First-principles data

| Formula | Case | Method | Remark | Result |
|---|---|---|---|---|
| free pair of neutral molybdenum and rhenium atoms | lowest electronic state found, positive when Re carries the partial positive charge | scalar-relativistic r²SCAN | - | electric dipole moment at an internuclear distance of 0.8 Å -2.22 D; electric dipole moment at an internuclear distance of 0.9 Å -1.37 D; electric dipole moment at an internuclear distance of 1 Å -1.57 D; electric dipole moment at an internuclear distance of 1.1 Å -1.70 D; electric dipole moment at an internuclear distance of 1.2 Å -1.09 D; electric dipole moment at an internuclear distance of 1.3 Å -1.02 D |
| bare TiN(100) surface | C atom (in C4F6; bonded to 2 F and 2 C; one of 2 alike) of reacted octafluorocyclobutane (split into C4F6 (on Ti) and 2 × F (on Ti)), adsorbed at a surface density of 0.86 × 10¹⁴ per cm² | RPBE ΔSCF on r²SCAN+rVV10 geometries | not checked against measurements; other products may be lower | core-level C 1s binding-energy shift (relative to C bonded to 2 F and 2 C in gaseous C4F8, after adding the adsorbate-free surface's work function) -3.28 eV |